DFT results

Compound  Space group  Theory  E_form [eV/atom]
La-Cu-Sn compound LaCu₂Sn₂  P4/nmm, no. 129  r2SCAN meta-GGA  -0.50
CaHgO2  R-3m  r²SCAN+rVV10  -1.96
CrVO₅ (chromium vanadium oxide)  Cm, no. 8  r2SCAN meta-GGA  -2.17
Zr12P13Se11  Pmm2  r²SCAN+rVV10  -1.28
SrZnSb₂ (strontium zinc antimonide)  P4/nmm, no. 129  r²SCAN+rVV10  -0.68
PICl₄  Pbcm, no. 57  HSE06+D3  -0.59
Os3IrB4  Pmm2  r2SCAN meta-GGA  -0.24
Cs₂Ag₂SnS₄ (cesium silver tin sulfide)  Pccm, no. 49  r2SCAN meta-GGA  -0.78
CuFe₂S₆ (copper iron sulfide)  Pmn2₁, no. 31  r²SCAN+rVV10  -0.41
NdIrGe2  Immm  r2SCAN meta-GGA  -0.87
CsV₃SnSb₄ (cesium vanadium tin antimonide)  P6/mmm, no. 191  r²SCAN+rVV10  -0.34
Ca3GeO4Cl2  Pnma  r2SCAN meta-GGA  -2.78